crystal & space group & functional & result \\
\hline
As1 Co1 O3 Sc1 Sr2 & P4/nmm & r²SCAN & d ln μ/d ln V of the magnetic moment μ 0.69; bulk modulus 98.7 GPa \\
Ca1 Mg3 Sn4 Sr2 & P$\bar{4}$m2 & r²SCAN & plasma frequency ω$_p$ 3.70 eV; root mean square (RMS) electron velocity on the Fermi surface 7.36 ×10⁵ m/s; ρλ 35.6 ×10⁻¹⁶ Ω m²; ω$_p$,min 0.56 eV; maximum plasma energy ħω_p 4.51 eV; product of resistivity and electron mean free path along the most favourable axis 24.4 ×10⁻¹⁶ Ω m² \\